Relaxed structures from a DFT study of Re at the coincidence interface of Ru(0001) with Ti-terminated TiN(111)

They can include metastable forms and reference structures, such as a clean host or a free molecule. Learned potentials proposed many of the starting structures, and made any amorphous part.

A periodic cell (N39ReRu95Ti52), relaxed in r2SCAN with the first 42 atoms held:
187
Lattice="10.8172 0 0 -5.4086 9.368 0 5.4086 -3.1227 22.3658" pbc="T T T"
N 11.245 -1.65 18.346
N 12.058 1.209 18.323
N 4.123 1.935 18.346
N 9.988 3.342 18.346
N 8.332 -2.351 18.398
N 14.12 -0.964 18.357
N 6.186 -0.238 18.398
N 9.146 0.509 18.357
N 7.038 2.648 18.37
N 2.091 4.081 18.357
N 4.997 4.837 18.37
N 7.913 5.509 18.37
N 0.021 6.216 18.398
Ti 4.906 -1.505 19.528
Ti 7.875 -0.608 19.528
Ti 10.822 0.037 19.503
Ti 2.873 0.724 19.503
Ti 5.772 1.468 19.542
Ti 11.661 2.865 19.503
Ti 6.649 4.332 19.535
Ti 9.567 5.004 19.542
Ti 1.758 5.74 19.528
Ti 4.608 6.523 19.542
Ti 12.869 -2.195 19.551
Ti 8.705 2.208 19.551
Ti 3.782 3.613 19.551
Ru 5.323 3.512 21.736
Ru 8.022 3.593 21.736
Ru 6.603 5.89 21.736
Ru 10.685 -1.152 21.754
Ru 13.416 -1.059 21.762
Ru 3.972 1.2 21.754
Ru 6.758 1.179 21.762
Ru 9.415 1.167 21.762
Ru 12.058 1.209 21.77
Ru 2.526 3.518 21.762
Ru 10.7 3.578 21.754
Ru 3.865 5.813 21.762
Ru 9.325 6.002 21.762
Ru 8.022 -1.197 21.864
Ru 5.342 -1.083 21.864
Ru 1.175 5.907 21.864
Ru 5.278 0.408 1.531
Ru 7.975 0.439 1.532
Ru 3.951 2.764 1.549
Ru 6.638 2.768 1.522
Ru -0.082 5.109 1.531
Ru 2.612 5.133 1.531
Ru 5.298 5.127 1.521
Ru 8.01 5.107 1.521
Ru -1.458 7.429 1.532
Ru 1.239 7.455 1.503
Ru 3.935 7.483 1.532
Ru 2.589 0.402 1.584
Ru 10.683 0.447 1.584
Ru 1.266 2.784 1.584
Ru 9.356 2.783 1.552
Ru 6.637 7.455 1.551
Ru 6.64 -0.355 3.64
Ru 9.334 -0.345 3.648
Ru 5.302 1.979 3.641
Ru 7.994 1.996 3.65
Ru -1.461 4.348 3.641
Ru 3.95 4.339 3.643
Ru 6.651 4.336 3.639
Ru -2.817 6.67 3.645
Ru -0.104 6.675 3.647
Ru 2.589 6.683 3.645
Ru 5.284 6.677 3.647
Ru 1.231 -0.358 3.673
Ru 3.952 -0.37 3.654
Ru -0.115 2.002 3.668
Ru 2.604 1.988 3.672
Ru 1.254 4.353 3.653
Ru 2.595 0.422 5.794
Ru 5.303 0.43 5.82
Ru 7.994 0.442 5.825
Ru 10.691 0.438 5.793
Ru 1.247 2.784 5.791
Ru 3.965 2.773 5.811
Ru 6.651 2.784 5.826
Ru 9.344 2.797 5.818
Ru -0.114 5.125 5.819
Ru 2.603 5.118 5.818
Ru 5.298 5.111 5.818
Ru 7.992 5.12 5.816
Ru -1.471 7.45 5.819
Ru 6.634 7.443 5.812
Ru 1.24 7.462 5.822
Ru 3.937 7.458 5.821
Ru 3.942 -0.357 7.916
Ru 12.029 -0.356 7.882
Ru 6.654 -0.339 7.946
Ru 9.354 -0.337 7.921
Ru 2.614 1.98 7.878
Ru 5.316 1.982 7.934
Re 8.019 2.014 7.949
Ru 10.71 2.016 7.883
Ru 1.249 4.341 7.912
Ru 3.953 4.311 7.931
Ru 9.341 4.372 7.934
Ru -0.122 6.688 7.941
Ru 2.59 6.669 7.942
Ru 5.276 6.661 7.934
Ru 7.971 6.684 7.935
Ru 6.651 4.345 7.96
Ru 2.546 0.391 9.964
Ru 10.688 0.508 9.982
Ru 1.308 2.769 9.963
Ru 5.292 0.363 10.081
Ru 8.022 0.459 10.082
Ru 3.97 2.668 10.071
Ru 6.689 2.785 10.089
Ru 9.448 2.865 10.07
Ru 2.597 5.095 10.072
Ru 5.272 5.078 10.096
Ru -0.043 5.157 10.071
Ru 7.971 5.155 10.101
Ru -1.491 7.471 10.076
Ru 1.242 7.461 10.062
Ru 3.882 7.5 10.072
Ru 6.537 7.491 10.069
Ti 5.017 -1.435 12.33
Ti 7.885 -0.751 12.331
Ti 10.828 -0.102 12.308
Ti 2.986 0.793 12.304
Ti 5.839 1.481 12.292
Ti 8.684 2.132 12.284
Ti 0.724 2.914 12.306
Ti 3.735 3.657 12.292
Ti 6.65 4.331 12.302
Ti 9.519 5.048 12.286
Ti 1.636 5.793 12.33
Ti 4.594 6.453 12.283
Ti 7.527 7.193 12.291
N 12.52 -0.471 13.435
N 10.373 1.642 13.437
N 2.461 2.442 13.434
N 9.559 -1.219 13.48
N 4.588 0.254 13.479
N 7.461 0.942 13.492
N 5.386 3.151 13.465
N 8.301 3.822 13.465
N 0.39 4.576 13.477
N 3.309 5.317 13.489
N 6.261 6.011 13.465
N -1.642 6.724 13.488
N 1.242 7.452 13.513
Ti 12.058 1.204 14.635
Ti 11.237 -1.678 14.673
Ti 3.328 -0.955 14.666
Ti 6.223 -0.24 14.684
Ti 9.143 0.48 14.667
Ti 4.147 1.938 14.671
Ti 7.048 2.639 14.679
Ti 9.969 3.357 14.67
Ti 2.068 4.091 14.665
Ti 4.984 4.827 14.678
Ti 7.913 5.523 14.679
Ti 0.001 6.24 14.682
Ti 2.907 6.98 14.684
N 12.901 -2.159 15.911
N 4.985 -1.44 15.936
N 7.893 -0.714 15.937
N 10.814 0.004 15.898
N 2.904 0.73 15.898
N 5.806 1.451 15.923
N 8.72 2.16 15.912
N 11.638 2.885 15.897
N 3.734 3.62 15.911
N 6.649 4.33 15.917
N 9.564 5.038 15.923
N 1.66 5.773 15.936
N 4.578 6.499 15.924
Ti 6.649 -1.915 17.2
Ti 9.564 -1.189 17.168
Ti 12.485 -0.471 17.152
Ti 4.563 0.246 17.169
Ti 7.47 0.969 17.163
Ti 10.391 1.678 17.151
Ti 2.481 2.418 17.152
Ti 5.385 3.138 17.158
Ti 8.315 3.831 17.157
Ti 0.412 4.567 17.169
Ti 3.329 5.3 17.163
Ti 6.25 6.022 17.157
Ti 9.15 6.722 17.163

A periodic cell (N39ReRu95Ti52), relaxed in r2SCAN with the first 42 atoms held:
187
Lattice="10.8172 0 0 -5.4086 9.368 0 5.4086 -3.1227 22.3658" pbc="T T T"
N 11.245 -1.65 18.346
N 12.058 1.209 18.323
N 4.123 1.935 18.346
N 9.988 3.342 18.346
N 8.332 -2.351 18.398
N 14.12 -0.964 18.357
N 6.186 -0.238 18.398
N 9.146 0.509 18.357
N 7.038 2.648 18.37
N 2.091 4.081 18.357
N 4.997 4.837 18.37
N 7.913 5.509 18.37
N 0.021 6.216 18.398
Ti 4.906 -1.505 19.528
Ti 7.875 -0.608 19.528
Ti 10.822 0.037 19.503
Ti 2.873 0.724 19.503
Ti 5.772 1.468 19.542
Ti 11.661 2.865 19.503
Ti 6.649 4.332 19.535
Ti 9.567 5.004 19.542
Ti 1.758 5.74 19.528
Ti 4.608 6.523 19.542
Ti 12.869 -2.195 19.551
Ti 8.705 2.208 19.551
Ti 3.782 3.613 19.551
Ru 5.323 3.512 21.736
Ru 8.022 3.593 21.736
Ru 6.603 5.89 21.736
Ru 10.685 -1.152 21.754
Ru 13.416 -1.059 21.762
Ru 3.972 1.2 21.754
Ru 6.758 1.179 21.762
Ru 9.415 1.167 21.762
Ru 12.058 1.209 21.77
Ru 2.526 3.518 21.762
Ru 10.7 3.578 21.754
Ru 3.865 5.813 21.762
Ru 9.325 6.002 21.762
Ru 8.022 -1.197 21.864
Ru 5.342 -1.083 21.864
Ru 1.175 5.907 21.864
Ru 5.276 0.406 1.532
Ru 7.973 0.436 1.531
Ru 3.949 2.762 1.55
Ru 6.635 2.766 1.52
Ru -0.085 5.107 1.531
Ru 2.609 5.132 1.53
Ru 5.296 5.125 1.522
Ru 8.008 5.105 1.523
Ru -1.46 7.428 1.531
Ru 1.237 7.454 1.503
Ru 3.933 7.482 1.533
Ru 6.635 7.453 1.549
Ru 2.587 0.4 1.583
Ru 10.681 0.446 1.584
Ru 1.263 2.783 1.584
Ru 9.356 2.782 1.551
Ru 6.639 -0.359 3.642
Ru 5.298 1.979 3.645
Ru 7.99 1.993 3.642
Ru -1.463 4.342 3.642
Ru 3.947 4.335 3.638
Ru 6.644 4.332 3.643
Ru -2.821 6.668 3.642
Ru -0.108 6.672 3.646
Ru 2.585 6.681 3.645
Ru 5.28 6.675 3.644
Ru 1.226 -0.361 3.671
Ru 3.947 -0.374 3.651
Ru 9.327 -0.35 3.651
Ru -0.119 2.001 3.67
Ru 2.6 1.986 3.668
Ru 1.249 4.349 3.653
Ru 2.587 0.416 5.79
Ru 5.299 0.421 5.815
Ru 7.984 0.434 5.814
Ru 10.685 0.431 5.79
Ru 1.242 2.781 5.789
Ru 3.957 2.773 5.806
Ru 6.646 2.777 5.816
Ru 9.34 2.797 5.806
Ru -0.119 5.121 5.819
Ru 2.597 5.113 5.817
Ru 5.287 5.106 5.812
Ru 7.991 5.115 5.811
Ru -1.477 7.444 5.818
Ru 6.628 7.439 5.808
Ru 1.234 7.456 5.822
Ru 3.93 7.451 5.82
Ru 3.931 -0.363 7.911
Ru 12.021 -0.365 7.881
Ru 6.649 -0.349 7.942
Ru 9.335 -0.345 7.914
Ru 2.606 1.974 7.873
Ru 5.304 1.976 7.935
Ru 8.019 2.008 7.93
Ru 10.698 2.017 7.874
Ru 1.243 4.334 7.914
Ru 3.943 4.305 7.928
Ru 9.34 4.362 7.931
Ru -0.129 6.682 7.943
Ru 2.582 6.661 7.947
Ru 5.268 6.655 7.93
Ru 7.963 6.679 7.932
Ru 6.643 4.342 7.96
Ru 2.538 0.384 9.964
Ru 10.666 0.493 9.966
Ru 1.289 2.754 9.96
Re 6.681 2.78 10.021
Ru 5.274 0.35 10.072
Ru 7.999 0.45 10.082
Ru 3.963 2.664 10.073
Ru 9.431 2.858 10.071
Ru -0.061 5.146 10.069
Ru 2.59 5.075 10.079
Ru 5.26 5.067 10.091
Ru 7.974 5.144 10.102
Ru -1.498 7.468 10.079
Ru 1.231 7.463 10.063
Ru 3.872 7.493 10.079
Ru 6.527 7.483 10.07
Ti 5.02 -1.435 12.333
Ti 7.892 -0.746 12.336
Ti 10.837 -0.096 12.303
Ti 2.994 0.797 12.302
Ti 5.845 1.483 12.298
Ti 8.689 2.144 12.289
Ti 0.734 2.924 12.306
Ti 3.744 3.661 12.298
Ti 6.65 4.336 12.319
Ti 9.522 5.05 12.291
Ti 1.644 5.798 12.329
Ti 4.598 6.459 12.29
Ti 7.529 7.198 12.291
N 12.525 -0.466 13.435
N 10.379 1.647 13.433
N 2.467 2.446 13.435
N 9.566 -1.213 13.48
N 4.591 0.255 13.482
N 7.468 0.945 13.494
N 5.392 3.152 13.474
N 8.304 3.825 13.47
N 0.394 4.582 13.478
N 3.314 5.321 13.491
N 6.264 6.016 13.469
N -1.639 6.727 13.49
N 1.245 7.453 13.514
Ti 12.062 1.208 14.633
Ti 11.241 -1.676 14.673
Ti 3.33 -0.953 14.666
Ti 6.226 -0.237 14.684
Ti 9.149 0.484 14.667
Ti 4.149 1.94 14.673
Ti 7.053 2.639 14.685
Ti 9.974 3.36 14.672
Ti 2.072 4.095 14.666
Ti 4.986 4.832 14.684
Ti 7.917 5.526 14.68
Ti 0.005 6.244 14.684
Ti 2.911 6.984 14.686
N 12.903 -2.157 15.913
N 4.988 -1.438 15.937
N 7.896 -0.712 15.937
N 10.817 0.007 15.898
N 2.906 0.732 15.898
N 5.808 1.452 15.925
N 8.723 2.162 15.912
N 11.641 2.887 15.898
N 3.736 3.622 15.912
N 6.652 4.332 15.92
N 9.567 5.04 15.924
N 1.662 5.775 15.937
N 4.581 6.502 15.925
Ti 6.65 -1.914 17.2
Ti 9.565 -1.189 17.169
Ti 12.485 -0.469 17.152
Ti 4.565 0.247 17.169
Ti 7.472 0.969 17.164
Ti 10.392 1.679 17.151
Ti 2.482 2.418 17.153
Ti 5.386 3.139 17.16
Ti 8.316 3.832 17.158
Ti 0.413 4.568 17.169
Ti 3.329 5.301 17.163
Ti 6.251 6.023 17.159
Ti 9.152 6.722 17.164

A periodic cell (N39ReRu95Ti52), relaxed in r2SCAN with the first 42 atoms held:
187
Lattice="10.8172 0 0 -5.4086 9.368 0 5.4086 -3.1227 22.3658" pbc="T T T"
N 11.245 -1.65 18.346
N 12.058 1.209 18.323
N 4.123 1.935 18.346
N 9.988 3.342 18.346
N 8.332 -2.351 18.398
N 14.12 -0.964 18.357
N 6.186 -0.238 18.398
N 9.146 0.509 18.357
N 7.038 2.648 18.37
N 2.091 4.081 18.357
N 4.997 4.837 18.37
N 7.913 5.509 18.37
N 0.021 6.216 18.398
Ti 4.906 -1.505 19.528
Ti 7.875 -0.608 19.528
Ti 10.822 0.037 19.503
Ti 2.873 0.724 19.503
Ti 5.772 1.468 19.542
Ti 11.661 2.865 19.503
Ti 6.649 4.332 19.535
Ti 9.567 5.004 19.542
Ti 1.758 5.74 19.528
Ti 4.608 6.523 19.542
Ti 12.869 -2.195 19.551
Ti 8.705 2.208 19.551
Ti 3.782 3.613 19.551
Ru 5.323 3.512 21.736
Ru 8.022 3.593 21.736
Ru 6.603 5.89 21.736
Ru 10.685 -1.152 21.754
Ru 13.416 -1.059 21.762
Ru 3.972 1.2 21.754
Ru 6.758 1.179 21.762
Ru 9.415 1.167 21.762
Ru 12.058 1.209 21.77
Ru 2.526 3.518 21.762
Ru 10.7 3.578 21.754
Ru 3.865 5.813 21.762
Ru 9.325 6.002 21.762
Ru 8.022 -1.197 21.864
Ru 5.342 -1.083 21.864
Ru 1.175 5.907 21.864
Ru 5.276 0.407 1.531
Ru 7.972 0.437 1.53
Ru 3.949 2.763 1.549
Ru 6.635 2.766 1.521
Ru 9.354 2.782 1.55
Ru -0.086 5.107 1.532
Ru 2.61 5.132 1.531
Ru 5.295 5.124 1.521
Ru 8.007 5.105 1.522
Ru -1.461 7.428 1.531
Ru 1.237 7.455 1.504
Ru 3.932 7.482 1.532
Ru 2.586 0.4 1.586
Ru 10.681 0.446 1.586
Ru 1.264 2.782 1.584
Ru 6.634 7.453 1.551
Ru 3.948 -0.376 3.648
Ru 6.638 -0.358 3.647
Ru 9.325 -0.352 3.648
Ru 5.299 1.98 3.645
Ru 7.988 1.994 3.643
Ru -1.464 4.342 3.646
Ru 3.946 4.335 3.644
Ru 6.643 4.33 3.642
Ru -2.819 6.668 3.642
Ru -0.11 6.672 3.646
Ru 2.583 6.681 3.645
Ru 5.276 6.675 3.643
Ru 1.226 -0.362 3.675
Ru -0.119 2.005 3.668
Ru 2.596 1.987 3.667
Ru 1.248 4.35 3.654
Ru 2.585 0.418 5.798
Ru 5.292 0.426 5.821
Ru 7.985 0.44 5.819
Ru 10.682 0.432 5.799
Ru 1.241 2.78 5.79
Ru 3.955 2.767 5.812
Ru 6.644 2.778 5.819
Ru 9.335 2.792 5.81
Ru -0.122 5.121 5.822
Ru 2.595 5.114 5.819
Ru 5.29 5.106 5.819
Ru 7.984 5.116 5.819
Ru -1.479 7.446 5.818
Ru 6.625 7.439 5.814
Ru 1.231 7.456 5.823
Ru 3.927 7.451 5.818
Ru 3.927 -0.364 7.918
Ru 9.327 -0.351 7.915
Re 12.023 -0.36 7.897
Ru 6.645 -0.346 7.942
Ru 2.597 1.977 7.883
Ru 5.31 1.983 7.934
Ru 8.009 2.013 7.932
Ru 10.701 2.025 7.881
Ru 1.24 4.333 7.914
Ru 3.944 4.305 7.93
Ru 9.336 4.36 7.933
Ru -0.135 6.684 7.944
Ru 2.58 6.663 7.944
Ru 5.256 6.656 7.934
Ru 7.965 6.684 7.935
Ru 6.638 4.334 7.961
Ru 2.521 0.38 9.984
Ru 10.655 0.501 9.968
Ru 1.29 2.758 9.973
Ru 5.277 0.359 10.069
Ru 7.998 0.45 10.075
Ru 3.961 2.665 10.068
Ru 6.682 2.777 10.094
Ru 9.42 2.856 10.07
Ru -0.058 5.148 10.068
Ru 2.585 5.084 10.073
Ru 5.264 5.066 10.095
Ru 7.963 5.153 10.096
Ru -1.507 7.468 10.087
Ru 1.227 7.459 10.061
Ru 3.868 7.498 10.079
Ru 6.526 7.479 10.071
Ti 5.021 -1.43 12.331
Ti 7.894 -0.744 12.331
Ti 10.853 -0.103 12.303
Ti 2.998 0.798 12.313
Ti 5.845 1.488 12.282
Ti 8.696 2.139 12.291
Ti 0.731 2.921 12.309
Ti 3.739 3.66 12.293
Ti 6.654 4.334 12.298
Ti 9.522 5.05 12.284
Ti 1.643 5.798 12.328
Ti 4.598 6.456 12.285
Ti 7.533 7.196 12.298
N 12.531 -0.469 13.442
N 10.382 1.643 13.432
N 2.467 2.445 13.436
N 9.569 -1.213 13.477
N 4.596 0.257 13.482
N 7.469 0.944 13.489
N 5.391 3.153 13.464
N 8.305 3.824 13.464
N 0.394 4.582 13.477
N 3.314 5.32 13.487
N 6.265 6.014 13.465
N -1.637 6.727 13.49
N 1.247 7.454 13.511
Ti 12.063 1.208 14.637
Ti 11.241 -1.676 14.674
Ti 3.333 -0.953 14.67
Ti 6.229 -0.235 14.683
Ti 9.15 0.483 14.664
Ti 4.153 1.94 14.672
Ti 7.053 2.639 14.677
Ti 9.974 3.36 14.672
Ti 2.074 4.095 14.666
Ti 4.988 4.831 14.678
Ti 7.916 5.522 14.677
Ti 0.004 6.244 14.682
Ti 2.912 6.984 14.684
N 12.904 -2.159 15.913
N 4.99 -1.438 15.937
N 7.897 -0.712 15.936
N 10.817 0.006 15.899
N 2.908 0.732 15.9
N 5.81 1.453 15.923
N 8.723 2.161 15.91
N 11.641 2.887 15.898
N 3.737 3.622 15.911
N 6.652 4.331 15.918
N 9.567 5.04 15.923
N 1.663 5.775 15.936
N 4.581 6.501 15.923
Ti 6.651 -1.914 17.199
Ti 9.564 -1.189 17.167
Ti 12.486 -0.47 17.153
Ti 4.565 0.247 17.169
Ti 7.472 0.97 17.163
Ti 10.392 1.678 17.151
Ti 2.482 2.418 17.153
Ti 5.387 3.139 17.158
Ti 8.316 3.832 17.156
Ti 0.413 4.567 17.169
Ti 3.33 5.301 17.163
Ti 6.251 6.022 17.158
Ti 9.152 6.721 17.164

A periodic cell (N39ReRu95Ti52), relaxed in r2SCAN with the first 42 atoms held:
187
Lattice="10.8172 0 0 -5.4086 9.368 0 5.4086 -3.1227 22.3658" pbc="T T T"
N 11.245 -1.65 18.346
N 12.058 1.209 18.323
N 4.123 1.935 18.346
N 9.988 3.342 18.346
N 8.332 -2.351 18.398
N 14.12 -0.964 18.357
N 6.186 -0.238 18.398
N 9.146 0.509 18.357
N 7.038 2.648 18.37
N 2.091 4.081 18.357
N 4.997 4.837 18.37
N 7.913 5.509 18.37
N 0.021 6.216 18.398
Ti 4.906 -1.505 19.528
Ti 7.875 -0.608 19.528
Ti 10.822 0.037 19.503
Ti 2.873 0.724 19.503
Ti 5.772 1.468 19.542
Ti 11.661 2.865 19.503
Ti 6.649 4.332 19.535
Ti 9.567 5.004 19.542
Ti 1.758 5.74 19.528
Ti 4.608 6.523 19.542
Ti 12.869 -2.195 19.551
Ti 8.705 2.208 19.551
Ti 3.782 3.613 19.551
Ru 5.323 3.512 21.736
Ru 8.022 3.593 21.736
Ru 6.603 5.89 21.736
Ru 10.685 -1.152 21.754
Ru 13.416 -1.059 21.762
Ru 3.972 1.2 21.754
Ru 6.758 1.179 21.762
Ru 9.415 1.167 21.762
Ru 12.058 1.209 21.77
Ru 2.526 3.518 21.762
Ru 10.7 3.578 21.754
Ru 3.865 5.813 21.762
Ru 9.325 6.002 21.762
Ru 8.022 -1.197 21.864
Ru 5.342 -1.083 21.864
Ru 1.175 5.907 21.864
Ru 5.278 0.408 1.533
Ru 7.975 0.439 1.53
Ru 3.951 2.764 1.548
Ru 6.639 2.768 1.522
Ru 9.358 2.784 1.55
Ru -0.083 5.109 1.532
Ru 2.613 5.133 1.53
Ru 5.298 5.126 1.521
Ru 8.01 5.107 1.522
Ru -1.458 7.429 1.53
Ru 1.24 7.456 1.504
Ru 3.935 7.484 1.533
Ru 6.638 7.454 1.549
Ru 2.589 0.402 1.584
Ru 10.684 0.448 1.586
Ru 1.267 2.784 1.584
Ru 6.644 -0.355 3.645
Ru 5.303 1.982 3.64
Ru 7.995 1.997 3.645
Ru -1.459 4.346 3.644
Ru 3.951 4.338 3.644
Ru 6.648 4.335 3.64
Ru -2.816 6.669 3.644
Ru -0.105 6.675 3.644
Ru 2.59 6.684 3.642
Ru 5.286 6.676 3.644
Ru 1.232 -0.358 3.671
Ru 3.952 -0.37 3.651
Ru 9.332 -0.346 3.65
Ru -0.115 2.006 3.667
Ru 2.606 1.989 3.671
Ru 1.255 4.352 3.653
Ru 2.595 0.423 5.791
Ru 5.302 0.435 5.816
Ru 7.995 0.444 5.817
Ru 10.695 0.443 5.79
Ru 1.25 2.785 5.792
Ru 3.966 2.773 5.811
Ru 6.65 2.783 5.814
Ru 9.35 2.797 5.804
Ru -0.112 5.125 5.818
Ru 2.605 5.119 5.819
Ru 5.299 5.11 5.819
Ru 7.992 5.12 5.815
Ru -1.471 7.449 5.815
Ru 6.636 7.442 5.809
Ru 1.244 7.456 5.814
Ru 3.935 7.452 5.813
Ru 3.941 -0.357 7.908
Ru 12.033 -0.355 7.877
Ru 6.655 -0.346 7.942
Ru 9.358 -0.341 7.909
Ru 2.616 1.979 7.88
Ru 5.321 1.988 7.929
Ru 8.021 2.021 7.94
Ru 10.711 2.026 7.879
Ru 1.252 4.342 7.914
Ru 3.955 4.311 7.934
Ru 9.347 4.366 7.931
Ru -0.12 6.688 7.936
Ru 2.591 6.672 7.946
Ru 5.276 6.664 7.929
Ru 7.972 6.685 7.934
Ru 6.649 4.338 7.957
Ru 2.553 0.389 9.964
Re 8.02 0.477 10.019
Ru 10.689 0.515 9.975
Ru 1.303 2.767 9.964
Ru 5.295 0.362 10.078
Ru 3.975 2.665 10.069
Ru 6.687 2.777 10.1
Ru 9.443 2.864 10.069
Ru 2.596 5.105 10.076
Ru 5.274 5.083 10.1
Ru -0.044 5.158 10.07
Ru 7.97 5.157 10.093
Ru -1.487 7.472 10.071
Ru 1.239 7.453 10.065
Ru 3.875 7.509 10.072
Ru 6.535 7.497 10.068
Ti 5.015 -1.434 12.33
Ti 10.825 -0.102 12.307
Ti 2.985 0.794 12.304
Ti 5.847 1.486 12.287
Ti 8.691 2.131 12.298
Ti 0.724 2.915 12.305
Ti 3.732 3.657 12.291
Ti 6.652 4.329 12.302
Ti 9.516 5.048 12.282
Ti 1.634 5.792 12.334
Ti 4.594 6.449 12.287
Ti 7.523 7.192 12.288
Ti 7.885 -0.748 12.36
N 12.518 -0.471 13.434
N 10.375 1.64 13.44
N 2.461 2.442 13.434
N 9.561 -1.22 13.484
N 4.587 0.256 13.479
N 7.463 0.942 13.504
N 5.385 3.151 13.466
N 8.301 3.823 13.466
N 0.388 4.576 13.477
N 3.309 5.316 13.49
N 6.26 6.012 13.465
N -1.643 6.725 13.487
N 1.237 7.449 13.515
Ti 12.057 1.205 14.635
Ti 11.234 -1.678 14.672
Ti 3.325 -0.956 14.665
Ti 6.219 -0.238 14.69
Ti 9.144 0.482 14.674
Ti 4.147 1.938 14.671
Ti 7.049 2.638 14.68
Ti 9.969 3.359 14.671
Ti 2.069 4.091 14.666
Ti 4.982 4.828 14.679
Ti 7.913 5.523 14.677
Ti 0 6.242 14.683
Ti 2.905 6.979 14.688
N 12.901 -2.159 15.911
N 4.984 -1.44 15.937
N 7.892 -0.714 15.94
N 10.815 0.004 15.9
N 2.904 0.73 15.898
N 5.805 1.452 15.925
N 8.72 2.161 15.914
N 11.639 2.885 15.898
N 3.734 3.62 15.911
N 6.649 4.33 15.918
N 9.563 5.039 15.924
N 1.658 5.772 15.938
N 4.578 6.498 15.925
Ti 6.649 -1.915 17.201
Ti 9.564 -1.19 17.169
Ti 12.485 -0.471 17.151
Ti 4.562 0.247 17.169
Ti 7.47 0.969 17.165
Ti 10.391 1.678 17.152
Ti 2.481 2.418 17.153
Ti 5.385 3.139 17.158
Ti 8.314 3.831 17.158
Ti 0.412 4.567 17.169
Ti 3.328 5.3 17.163
Ti 6.25 6.021 17.157
Ti 9.15 6.722 17.163
